{"formula": "the aqueous cleavage of the Si-N bond of Si(OH)3-NHSiH3 (a cluster model of silicon nitride) by H3PO4", "case": "3 further explicit waters, etchant at 1 mol/L, associative path", "xc": "r²SCAN-D4/SMD//B3LYP-D4", "remark": "this method missed its lab check", "free energy of the pre-reaction complex with respect to the isolated reactants at 25 °C [kJ/mol]": 16.0, "free energy of the Si–O bond-forming transition state TS1 relative to the isolated reactants at 25 °C [kJ/mol]": 34.1, "ΔG_IM relative to the sum of the isolated reactants (adduct intermediate, T = 25 °C) [kJ/mol]": -2.5, "ΔG‡(TS2) with respect to the separated reactants for Si–N bond scission at 25 °C [kJ/mol]": 12.7, "relative Gibbs energy of the post-reaction complex (25 °C, separated reactants as zero) [kJ/mol]": -45.9}